SnHfGe2O7 (space group C2) by GW (G₀W₀@HSE06) => theoretical largest energy gap near the Fermi level 4.952 eV, theoretical occupied-unoccupied gap 4.952 eV
FeCo2Ni (space group R3m), (11-20) surface, 6.2 Å film by DFT (PBEsol) => mean nearest-neighbor separation 2.369 Å, separation of the film's two opposite outermost atomic planes 4.939 Å, smallest interatomic separation 2.325 Å
Al4PAs3 (space group P3m1) by hybrid DFT (HSE06) => me* 0.34 m_e
(110)-oriented TiCu2Ga surface (space group Fm-3m), 6.3 Å thin film by hybrid DFT (HSE06) => theoretical energy gap 0.0 eV
TiPt2S5Se (space group P3m1), antimony substituting for selenium (Sb(Se)), site fraction 1/4 by r2SCAN+D3(BJ) => a-axis lattice constant 3.534 Å, unit cell dimension c 15.96 Å, avg. dopant–NN distance (3 neighbors) 2.842 Å, volume change per atom -1.206 %
Zr2TiO6 (space group P42/mnm), (001) surface, 14.1 Å film by OFR2 => theoretical minimum direct band gap 2.732 eV
Cu2CdGeSTe3 (space group Cm), I substituting for Te (site 1 of 2), 1 in 12 by GAM (remark: doubtful: it includes the strain energy of another functional's geometry) => ΔE_sub 0.0 eV
ordered inverse spinel zinc orthotitanate, arsenic substituting for zinc (As(Zn)) (6-fold site), site fraction 1/8 by r2SCANh => theoretical largest energy gap near the Fermi level 1.188 eV, theoretical occupied-unoccupied gap 1.181 eV, total spin magnetic moment of the cell 1 μB, maximum atom-resolved spin moment 0.590 μB [measured: undoped Zn2TiO4 (cubic inverse spinel, Fd-3m): optical gap = 3.44 eV (direct Tauc plot, phase assigned within multiphase powder, diffuse reflectance Tauc plot)]